formula; space group; functional; result
wurtzite CdSe; P63mc; r2SCAN+rVV10; "mean Bader basin volume (Cd) 22.1 Å³; mean Bader basin volume (Se) 34.7 Å³"
ScMg2Ni; Cmcm; r2SCAN; states at the Fermi level 0.69 per eV per atom